non-crystalline Ga-Zn oxide of metal composition Ga:Zn = 5:1, Ga atom (neighbours O at 1.81, 1.85, 1.85 and 1.94 Å; nearest metal Ga at 2.83 Å; 2.6 Å from the defect) at interstitial H (charge +1; as a hydroxyl; nearest metals Ga at 2.5 Å, Ga at 2.6 Å, Ga at 3.1 Å, Ga at 3.4 Å and Ga at 3.5 Å) by LAK ΔSCF on r2SCAN geometries (remark: not checked against measurements; a learned potential made the glass; without the cell's charged background, about 0.2 eV higher per unit of positive charge) => ΔBE(Ga 2p) relative to the Ga mean in the defect-free film 0.53 eV
a single Mo adatom on graphene under 3% of biaxial tension by r2SCAN+rVV10 (remark: this method missed its lab check on metal adatoms; functionals disagree on its spin) => adsorption energy referenced to the isolated gas-phase atom (negative if bound) -0.414 eV
α-cristobalite SiO2(101) with 4.9 single Si-OH groups per nm², reaction O-Cu(acac)* + N2H4 → O-Cu(NHNH2)* + Hacac (co-reactant's ligand exchange; following O-H* + Cu(acac)2 → O-Cu(acac)* + Hacac; the grafted Cu is bonded to one O of the surface), surface cell area 1.63 nm² by transition-state theory on RPBE//r2SCAN+rVV10 (remark: r2SCAN+rVV10 missed its lab check on barriers) => log10 of the rate in s⁻¹ per unoccupied site for gas-phase reactant at 1 Torr crossing the barrier at 300 °C -4.2, log10 of the rate in s⁻¹ per unoccupied site for gas-phase reactant at 1 Torr crossing the barrier at 400 °C -3.3, log10[k(100 °C)/s⁻¹], starting from the adsorbed state -2.2, log10[k(200 °C)/s⁻¹], starting from the adsorbed state 1.0, log10[k(300 °C)/s⁻¹], starting from the adsorbed state 3.1, log10[k(400 °C)/s⁻¹], starting from the adsorbed state 4.6
N on O's site near the interface of amorphous Al2O3 on amorphous In3GaZn2O8, 2.4 Å into the amorphous In3GaZn2O8 from interface 1, at a site bonded to 2 Ga + 1 Zn by DFT-r2SCAN (remark: one site in one model; the glass itself may hold the carrier; includes a wider rearrangement of the stack; not converged with the cell's size; its depth differs with its charge; the same calculation in HSE06 missed its lab check) => (+5/0) charge transition level above the VBM of amorphous In3GaZn2O8 0.94 eV
O atom in an interstitial position near the boundary between monoclinic ZrO2(001) and amorphous SiO2, host a-SiO2, depth from interface 1: 4.1 Å, bonded neighbors: 2 Si at q = 0, 2 Si at q = -2 by DFT-HSE06 (remark: one site in one model; a metastable level; the defect moves or rebonds away from this site; this method missed its lab check; includes rebonding) => VBM-referenced vertical level of monoclinic ZrO2, charge -1 to 0 0.29 eV, E_relax after vertical transition (-1 → 0) 3.26 eV, mass-weighted atomic displacement on charge capture or emission, ΔQ (0/-1) 11.2 amu^½ Å
Cu in Fm-3m, Bi solute atom at the (111) surface, Bi substituting for a surface-layer Cu atom at the foot of the close-packed B-type step (triangular microfacet) on unreconstructed vicinal (332), terrace width 11.7 Å, one Bi per 7.6 Å of step by DFT-PBEsol => height relative to the unrelaxed step edge -1.43 Å, lateral position relative to the bulk-terminated step edge (lower-terrace side positive) 1.04 Å, minimum Bi-Cu distance 2.56 Å
ceria (CeO2) in Fm-3m, O vacancy defect, μ_tot(q = +1) = 1 μB, μ_tot(q = 0) = 2 μB by DFT-r2SCAN (remark: this method missed its lab check) => (+1/0) thermodynamic transition level above the valence band edge 2.21 eV, (+1/0) thermodynamic transition level below the conduction band edge 0.03 eV
amorphous Ga-Zn oxide (Ga:Zn = 2:1), Ga atom (bonded to 4 O at 1.83 to 1.88 Å), defect-free, quenched sample 7 by HSE06 on r2SCAN geometries (remark: such values missed their lab check; a learned potential made the glass) => ⁷¹Ga NMR quadrupolar coupling parameter C_Q 11.5 MHz
HfO2 in Pca21, F on O's site next to Y on Hf's site, charge +1, spin 1/2, on the O site with 3 Hf at a mean 2.10 Å, about C1 symmetry, nucleus: Y with 6 O at 2.19 to 2.36 Å and 1 F at 2.20 Å, part of the defect, 2.36 Å from the atom with the most spin by DFT-HSE06 (remark: the electron may be partly the host's own) => ∫(ρ↑ − ρ↓) dV over the atom's Voronoi cell -0.002 electrons, s-projected spin magnetization within the atom's PAW sphere -0.001 electrons, Nd↑ − Nd↓ in the atom's PAW sphere -0.004 electrons
amorphous Ga-Zn oxide (Ga:Zn = 1:5), O atom (bonded to 4 Zn at 1.96 to 2.07 Å), defect-free, quenched sample 4 by DFT-r2SCAN (remark: such values missed their lab check; a learned potential made the glass) => ¹⁷O quadrupolar coupling constant C_Q 1.77 MHz, electric-field-gradient (EFG) asymmetry η 0.45
non-crystalline In-Zn oxide of metal composition In:Zn = 1:2, Zn atom (bonded to 4 O; 3.10 Å from the defect) at an O vacancy (charge +2; the missing O was bonded to 2 In and 2 Zn; nearest metals Zn at 2.2 Å, In at 2.5 Å, In at 2.6 Å, Zn at 2.7 Å and Zn at 3.1 Å) by LAK on r2SCAN geometries (remark: such values missed their lab check; a learned potential made the glass; the sign means little, as η is near 1) => ⁶⁷Zn quadrupole coupling constant (C_Q) 17.1 MHz
free monolayer of h-BN, one impact of a neutral 5 eV F atom, incident along the normal, aimed at a point 0.1 Å from the highest B atom, on a line that passes 0.10 Å from B at the top and 1.38 Å from N at the top, slab at 0 K, at the moment of the greatest force on the projectile by r2SCAN+rVV10 on r2SCAN geometries (remark: not checked against measurements; one trajectory, not a mean) => potential energy with respect to the substrate at rest and the projectile at infinite separation 3.23 eV
rutile GeO2, Tc substitutional on Ge, charge -1, spin 1, about D2h symmetry, nucleus: Ge with 6 O at 1.85 to 1.93 Å, 3.42 Å from the atom with the most spin, mean of 4 alike by PBEsol on HSE06 geometries (remark: rough, as it's sensitive to the k-mesh; the isotropic part lacks core polarization) => isotropic component of the germanium-73 hyperfine tensor 13.1 MHz, anisotropic ⁷³Ge hyperfine coupling constant b (A∥ = a + 2b) -0.06 MHz
a Si vacancy near the interface of Si3N4 on Si(001), 1.2 Å into the Si from interface 1 by DFT-HSE06 (remark: one site in one model; includes a wider rearrangement of the stack; the carrier is trapped on other atoms nearby; this method missed its lab check) => thermodynamic transition level ε(-1/-2) relative to the Si valence band maximum 1.02 eV
amorphous In-Ga-Zn oxide (In:Ga:Zn = 2:1:3), O atom (bonded to 2 In and 2 Zn; 3.26 Å from the defect) at an O vacancy (charge 0; the missing O was bonded to 3 In and 1 Zn; nearest metals Zn at 1.9 Å, In at 1.9 Å, In at 2.1 Å, In at 2.3 Å and Ga at 3.3 Å) by DFT-r2SCAN (remark: such values missed their lab check; a learned potential made the glass) => ¹⁷O quadrupolar coupling constant C_Q -3.69 MHz, electric-field-gradient (EFG) asymmetry η 0.81
clean α-Al2O3(0001), C atom (bonded to 3 H and N) of intact adsorbed MeNH2, 0.73 nm⁻² coverage by r2SCAN on r2SCAN+rVV10 geometries => ground-state partial charge on C from Bader analysis 0.26 e, Bader charge of C with the core hole (hole charge included) -0.80 e, adsorbate Bader electron gain in the core-hole state (overstates charge transfer) 0.09